Computed values

With r2SCAN meta-GGA, we obtain for WAs<sub>2</sub> (No. 12) (-1.5% uniaxial deformation along [100]) an electronic DOS in a window of about ±0.2 eV centered on the Fermi energy of 0.350 states/eV per atom.
Calculations on alpha-PtO2 (P-3m1) (+3.6% biaxial strain in the (0001) plane) with PBE+D3(BJ) yield a total (electronic + ionic) dielectric constant of 13.